DFT results

Mn<sub>4</sub>NbTaHf<sub>2</sub> (P4/mmm), (1+1) SL; SCAN; DOS near E<sub>F</sub> (about ±0.4 eV): 0.669 states/eV per atom; spin polarisation near the Fermi level: -45.44 %; largest single-site spin moment (m<sub>max</sub>): 0.464 μ_B
Pd<sub>2</sub>LaSbP (P4/nmm); r2SCAN meta-GGA; mean atomic volume: 20.5 Å3/atom
TaZrSeTe<sub>3</sub> (P3m1); OFR2; DOS near E<sub>F</sub> (about ±0.4 eV): 0.441 states/eV per atom
GaTi<sub>2</sub>Sc<sub>2</sub>Ge (P4mm), (1+1) SL; r2SCAN meta-GGA; reflectance at 589 nm: 49.90 %; n at 589 nm: 3.060; imaginary refractive index (589 nm): 2.819; n at 193 nm: 1.962; imaginary refractive index (193 nm): 2.302
SnCo<sub>2</sub>Ca<sub>2</sub>Si (P2<sub>1</sub>/m), (2+2) SL; v2-sregTM; DOS near E<sub>F</sub> (about ±0.4 eV): 0.711 states/eV per atom
D022 Al<sub>3</sub>Nb; rSCAN; DOS near E<sub>F</sub> (about ±0.4 eV): 0.162 states/eV per atom
delta′-NbN (P63/mmc); HISS; computed energy gap: 0.00 eV; vs expt.: NbN (δ, cubic, Fm-3m): band gap 0 eV (a metal, no gap)
Ca6SeTeS4 (C2); HSE06 hybrid DFT; computed energy gap: 2.93 eV
delta-WN; HSE06 hybrid DFT; computed energy gap: 0.00 eV
Mo4Fe (I4/m); SevenNet-l3i5 (machine-learned potential); formation energy from the elements: 0.04 eV/atom
AgCuRu<sub>2</sub>Mg<sub>4</sub> (P4/mmm), (2+2) SL; rev-vdW-DF2 (remark: doubtful: it includes the strain energy of another functional's geometry); formation energy from the elements: -0.03 eV/atom
SnPbTeSe (Cm); r2SCAN+rVV10; ρ: 7.148 g/cm^3; mean nearest-neighbour distance: 2.840 Å; unit cell dimension a: 15.21 Å; lattice parameter b: 4.373 Å; cell length c: 9.314 Å; lattice angle β of the conventional cell: 127.0 degrees